First-principles data

PBEsol+D3(BJ)-ATM run on LaBi2O4Cl (P4/mmm, tetragonal), biaxially strained by +1% in the (001) plane, cell otherwise fixed finished: E_strained − E_unstrained = 2.628 meV/atom, average in-plane stress (σxx + σyy)/2 (tensile > 0) = 2.444 GPa
MACE-MPA-0 (machine-learned potential) run on Ti3V2C3N2 (I4/mmm, tetragonal) finished: incompressibility = 288 GPa
DFT (PBEsol) run on MnFe3Pt12 (Im-3m, cubic) (remark: not the ground state) finished: lowest optical-branch frequency at the BZ center (negative for an imaginary mode) = 65.27 1/cm
DFT (PBEsol) run on FeGe2 (P4/mmm, tetragonal), FM spin arrangement finished: atomic volume = 14.1 Å³/atom
hybrid DFT (HSE06) run on Be2SSe (I-42d), -3% biaxial strain in the (100) plane finished: atomic volume = 15.0 Å³/atom
rVV10 run on C7BrF4N (Pna21, orthorhombic) (remark: doubtful) finished: orientationally averaged effective hole mass (harmonic average) = 3.009 m₀
DFT (r2SCAN) run on HfSn2 (Cmcm, orthorhombic) finished: 589 nm reflectivity = 55.55 %, refractive index n (λ = 589 nm) = 3.968, 589 nm extinction coefficient = 3.321, refractive index n (λ = 193 nm) = 1.050, 193 nm extinction coefficient = 2.799
DFT (LDA) run on TiTaNb (P3m1) finished: average DOS within approximately ±0.2 eV of the Fermi level = 1.499 states/eV per atom, mean Fermi velocity ⟨vF⟩ = 2.832 10⁵ m/s
r²SCAN+D3(BJ) run on W2NbS2Se2Te2 (P3m1, trigonal) finished: average DOS within approximately ±0.2 eV of the Fermi level = 0.510 states/eV per atom
DFT (PBEsol) run on SnMgSSe, sheet, +2.25% biaxial strain in its plane finished: mean distance to the closest neighbouring atom = 2.573 Å, thickness between the outermost atoms = 4.626 Å, minimum first-shell distance around Se = 2.766 Å, distance from selenium to the furthest atom in its first coordination sphere = 2.766 Å
DFT (PBEsol) run on GeSiC3 (Imm2, orthorhombic), at 2.5 GPa finished: average DOS within approximately ±0.2 eV of the Fermi level = 0.080 states/eV per atom
DFT (r2SCAN) run on MnPt4Li3 (Pmmm, orthorhombic) finished: average DOS within approximately ±0.2 eV of the Fermi level = 0.347 states/eV per atom, spin polarization near EF = -8.78 %, maximum site-projected spin moment = 4.160 μ_B